RPBE on r2SCAN+rVV10 geometries run on one Sn atom on free-standing monolayer 1T-ZrS2 with two S vacancies, one in each face and as close as they can be (remark: the same calculation in r2SCAN+rVV10 missed its lab check; the empty opening is metastable) finished: −ΔE_ads at the most stable site, relative to the free atom = 2.25 eV, energy change from an adatom on the pristine sheet to the most stable site = -0.16 eV
r2SCAN+rVV10 run on one Na atom on free-standing monolayer 1H-WSe2 with a vacancy of one W and three of its Se neighbours (cut from the upper face) (remark: this method missed its lab check) finished: −ΔE_ads at the most stable site, relative to the free atom = 2.32 eV, energy at the top of the pass-through barrier, relative to the atom far from the sheet = -1.15 eV, energy at the most stable site relative to bulk Na = -1.19 eV, energy relative to bulk Na at the transition state for passing through = -0.02 eV, energy change from an adatom on the pristine sheet to the most stable site = -1.52 eV, ΔETS for passing through the sheet (ref. adatom on pristine sheet) = -0.35 eV
rev-vdW-DF2 on r2SCAN+rVV10 geometries run on Fe/1T-PtSe2 monolayer with one upper-face Se monovacancy (one Fe atom, no substrate) (remark: the same calculation in r2SCAN+rVV10 missed its lab check) finished: −ΔE_ads at the most stable site, relative to the free atom = 4.26 eV, energy change from an adatom on the pristine sheet to the most stable site = -2.04 eV
HSE06+rVV10 on r2SCAN+rVV10 geometries run on isolated Ca atom on substrate-free single-layer h-BN with a 21.8° misorientation tilt boundary of pentagons and heptagons having homonuclear N-N bonds (remark: the same calculation in r2SCAN+rVV10 missed its lab check) finished: −ΔE_ads at the most stable site, relative to the free atom = 1.75 eV, energy at the top of the pass-through barrier, relative to the atom far from the sheet = 2.49 eV, energy change from an adatom on the pristine sheet to the most stable site = -1.53 eV, ΔETS for passing through the sheet (ref. adatom on pristine sheet) = 2.71 eV